| compound | system | method | remark | ground-state q_Bader(In) [e] | shift in the QTAIM atomic charge of In from its value in the defect-free crystal [e] |
|---|---|---|---|---|---|
| InP (indium phosphide) | tin–vacancy defect pair (Sn_In–V_P), charge 0, atom: In with 3 P at 2.59 to 2.71 Å and 1 In at 3.05 Å, 2.1 Å from the defect | DFT (r2SCAN) | the vacancy's electrons may be shared out unevenly | 0.59 | -0.23 |